DFT results

SiCl3-adsorbed hydroxylated α-Al2O3 (0001) surface, 15.3 bridging OH groups/nm², molecular adsorption, coverage 0.73 nm⁻²
functional: rev-vdW-DF2//r²SCAN+rVV10
remark: not checked against measurements; a bond of the surface opens
adsorption energy, negative when adsorption is favourable: -0.97 eV

WF6 adsorbed on diamond(100)-(2×1), with one H on each dimer atom, coverage 0.99 per nm², intact
functional: rev-vdW-DF2//r²SCAN+rVV10
remark: not checked against measurements; the gap nearly closes, so it's sensitive to the cell and method
adsorption energy, negative when adsorption is favourable: -0.25 eV

CH4 adsorbed on the amorphous HfO2 surface carrying 6.7 OH per square nanometre, molecular adsorption, coverage 0.84 nm⁻²
functional: RPA@PBEsol//r²SCAN+rVV10
remark: not checked against measurements; one small patch, and a learned potential made the glass
adsorption energy, negative when adsorption is favourable: -0.19 eV

SiBr4 adsorbed on Si-terminated Mo3Si(110)
functional: RPBE//rev-vdW-DF2
remark: the same calculation in rev-vdW-DF2 missed its lab check
surface binding energy of the adsorbate, E_b (negative if bound): 0.42 eV
energy of formation from HBr(g), SiH4(g) and H2(g): -2.22 eV

EtNH2 adsorbed on hydroxylated anatase TiO2(001), with 4.7 terminal OH per nm², molecular adsorption, coverage 0.78 nm⁻²
functional: r²SCAN+rVV10
remark: not checked against measurements; the real surface's reconstruction is left out; at best metastable, as a reacted form is lower in r2SCAN+rVV10
adsorption energy, negative when adsorption is favourable: -1.13 eV

B2H6/Si0.5Ge0.5(100) with OH bonded to the dimer Si and H bonded to the dimer Ge, alternating from side to side along the row, molecular adsorption, coverage 0.82 nm⁻²
functional: ωB97M-V//r²SCAN+rVV10
remark: not checked against measurements; one random arrangement of the alloy
adsorption energy, negative when adsorption is favourable: -0.32 eV

dmbd adsorbed on Ru(0001), dmbd: 2,3-dimethylbutadiene
functional: rev-vdW-DF2
remark: this method missed its lab check
surface binding energy of the adsorbate, E_b (negative if bound): -2.54 eV
reaction energy of formation from gaseous CH4 and gaseous H2: 3.26 eV

HfCp(NMe2)3 adsorbed on Co(0001), with a full layer of H in fcc hollows, molecular adsorption, coverage 1.19 nm⁻²
functional: vdW-DF2
remark: not checked against measurements
adsorption energy, negative when adsorption is favourable: -0.82 eV

WF6 adsorbed on a-Si2N2O (1.7 NH2 nm⁻², 3.4 OH nm⁻², 3.4 NH nm⁻²), molecular adsorption, coverage 0.85 nm⁻²
functional: RPBE-D3//r²SCAN+rVV10
remark: not checked against measurements; one small patch, and a learned potential made the glass; the surface is metastable, as it has a lower form; a bond of the surface opens
adsorption energy, negative when adsorption is favourable: -0.77 eV

CH3OH adsorbed on Ir(211)
functional: r²SCAN+rVV10//rev-vdW-DF2
remark: the same calculation in rev-vdW-DF2 missed its lab check
surface binding energy of the adsorbate, E_b (negative if bound): -1.11 eV
energy of formation from CH4(g), H2O(g) and H2(g): 0.17 eV

atomic F on the mixed Al/Rh-terminated RhAl(110) surface
functional: RPBE//rev-vdW-DF2
remark: the same calculation in rev-vdW-DF2 missed its lab check
surface binding energy of the adsorbate, E_b (negative if bound): -4.29 eV
reaction energy of formation from gaseous HF and gaseous H2: -0.61 eV

SiF2 adsorbed on Si-terminated t-WSi2(112)
functional: RPBE//rev-vdW-DF2
remark: the same calculation in rev-vdW-DF2 missed its lab check
surface binding energy of the adsorbate, E_b (negative if bound): -1.39 eV
energy of formation from HF(g), SiH4(g) and H2(g): -2.28 eV

CH4 on unpassivated, bare Ta(110), molecular adsorption, coverage 0.81 nm⁻²
functional: r²SCAN+rVV10
remark: this method missed its lab check
adsorption energy, negative when adsorption is favourable: -0.13 eV

SiBr3Cl adsorbed on Si-terminated TiSi2(111) (Strukturbericht C54)
functional: RPBE//rev-vdW-DF2
remark: the same calculation in rev-vdW-DF2 missed its lab check
surface binding energy of the adsorbate, E_b (negative if bound): 0.26 eV
formation energy ΔE_f with respect to gaseous HCl, SiH4, HBr and H2: -2.40 eV

tBuOH adsorbed on bare Cu(111), molecular adsorption, coverage 1.14 nm⁻²
functional: r²SCAN+rVV10
remark: this method missed its lab check
adsorption energy, negative when adsorption is favourable: -0.74 eV

adsorption system of HF on hydroxylated In2O3(111) (bixbyite), 3.4 bridging OH nm^-2, molecular adsorption, coverage 0.56 nm⁻²
functional: RPBE-D3//r²SCAN+rVV10
remark: not checked against measurements; at best metastable, as a reacted form is lower in r2SCAN+rVV10
adsorption energy, negative when adsorption is favourable: -0.85 eV

NH3 adsorbed on Si(111), with one H on each top Si atom, coverage 0.87 per nm², intact
functional: HSE06-D3//r²SCAN+rVV10
remark: not checked against measurements
adsorption energy, negative when adsorption is favourable: -0.13 eV

AlCl3 on unpassivated, bare Ag(111), molecular adsorption, coverage 0.87 nm⁻²
functional: r²SCAN+rVV10
remark: this method missed its lab check; counts from the monomer, though the vapour can be largely dimers
adsorption energy, negative when adsorption is favourable: -1.37 eV

AlMe2Cl adsorbed on hydroxylated wurtzite ZnO(10-10), with 3.0 terminal OH, 3.0 bridging OH and 3.0 H2O per nm², molecular adsorption, coverage 0.75 nm⁻²
functional: RPA@PBEsol//r²SCAN+rVV10
remark: not checked against measurements; counts from the monomer, though the vapour can be largely dimers; a bond of the surface opens
adsorption energy, negative when adsorption is favourable: -1.75 eV

SiHCl3 adsorbed on the O-precovered (12.1 nm⁻²), Si-terminated (112) surface of tetragonal MoSi2, 1.24 nm² surface supercell
functional: rev-vdW-DF2
remark: this method missed its lab check on clean surfaces; the surface itself rearranges; the layer has a lower arrangement that the search missed; may include a further rebuilding of the surface
surface binding energy of the adsorbate, E_b (negative if bound): -0.52 eV

CH3CH(CH3)NCH2 on Ni(111)
functional: rev-vdW-DF2
remark: this method missed its lab check
surface binding energy of the adsorbate, E_b (negative if bound): -1.48 eV
energy of formation from CH4(g), NH3(g) and H2(g): 2.69 eV

H2O adsorbed on the Al/Ni-terminated NiAl(110) surface
functional: rev-vdW-DF2
remark: this method missed its lab check
surface binding energy of the adsorbate, E_b (negative if bound): -0.55 eV

SiCl4 adsorbed on the (0001) face of β-Si3N4 carrying 6.0 × 10¹⁴ cm⁻² NH2 and 6.0 × 10¹⁴ cm⁻² NH, molecular adsorption, coverage 0.67 nm⁻²
functional: CCSD(T)-corrected RPA+rSE//r²SCAN+rVV10
remark: not checked against measurements; the cluster correction is less sure than usual
adsorption energy, negative when adsorption is favourable: -0.27 eV

RuCp2 adsorbed on bare α-MoO3(010), coverage 0.77 per nm², intact
functional: r²SCAN+rVV10
remark: not checked against measurements; the gap nearly closes, so it's sensitive to the cell and method
adsorption energy, negative when adsorption is favourable: -0.83 eV